At the PBEsol level, orthorhombic Fe2CoNi (Pmmm) ((001) in-plane biaxial strain of +2%) shows a calculated band gap of 0.0 eV.